Simulation summary

Calculations on the reaction Ti-O + H2 → Ti-H + H-O of one molecule with one Ti-O bond in non-crystalline SrTiO₃ (at one 1.99 Å bond picked as typical, with the attacked Ti bonded to 5 O, and the leaving O to 2 Ti and 2 Sr at angles of 86°, 97° and 101° to the bond, at the transition state) with r2SCAN+rVV10 (remark: a learned potential made the glass; other bonds change too; reducing the cations instead may be far more favourable) yield a distance between the attacked Ti and the leaving O of 3.29 angstrom, a distance between the attacked Ti and the attacking H of the molecule of 2.25 angstrom, a d(H_attacking–H_transferred) of 0.85 angstrom and a distance between the leaving O and the transferred H of 1.38 angstrom.